Simulation summary

| formula | system | method | remark | vertical ionization energy [eV] | adiabatic ionization energy [eV] | vertical electron affinity [eV] | adiabatic electron affinity [eV] | anion vertical detachment energy [eV] |
|---|---|---|---|---|---|---|---|---|
| gaseous HfCpMe2 | name: (cyclopentadienyl)dimethylhafnium | r2SCAN-D4//ωB97X-D3(BJ) | not checked against measurements | 6.31 | 5.96 | 0.16 | 0.25 | 0.29 |